[HSE] Aurivillius-phase SrBi2Ta2O9 in Cmc21, Ca on Bi's site: shortest Ca–O bond length, q = +1 = 2.26 Å, Δr(Ca) from the lattice site, q = +1 = 0.49 Å, shortest Ca–O bond length, q = -1 = 2.31 Å, Δr(Ca) from the lattice site, q = -1 = 0.02 Å